Computed values

H₂S adsorbed on an α-cristobalite SiO₂(101) slab carrying 4.9 Si-CH₃ per nm² (molecularly adsorbed at 0.61 per nm²) was studied in CCSD(T)-corrected RPA+rSE//r2SCAN+rVV10 (remark: not checked against measurements), where its adsorption energy (negative if bound) equals -0.21 eV.

Within RPBE-D3//r2SCAN+rVV10, atomic H adsorbed on a free monolayer of h-BN (0.74/nm² coverage) (remark: not checked against measurements) is found to have an adsorption energy (negative if bound) of -0.04 eV and an adsorption energy (against half a free H2 molecule) of 2.25 eV.

Ti(OMe)4 adsorbed on amorphous HfO2 with 6.7 OH per nm² (molecularly adsorbed at 0.84 per nm²) was studied in rev-vdW-DF2//r2SCAN+rVV10 (remark: not checked against measurements; one small patch, and a learned potential made the glass; counts from the monomer, though the vapour can be largely dimers; a bond of the surface opens), where its adsorption energy (negative if bound) equals -1.98 eV.

the Hacac/Ru(0001) adsorption system (Hacac: acetylacetone (enol)) was studied in rev-vdW-DF2 (remark: this method missed its lab check), where its adsorption energy (negative if bound) equals -1.78 eV and its formation energy (against CH4(g), H2O(g) and H2(g)) equals 3.52 eV.